We ran DD-PBE0 on HSE06 geometries on Ga on Al's site next to interstitial N in wurtzite AlN (P63mc) (charge +2, spin 1/2, about C1 symmetry, nucleus: Al with 5 N at 1.85 to 2.27 Å, 1.94 Å from the atom with the most spin) (remark: the isotropic part lacks core polarization) and found that its a_iso(²⁷Al) is 4.00 MHz and its ²⁷Al dipolar hyperfine coupling b (A∥ = a_iso + 2b) is 3.48 MHz.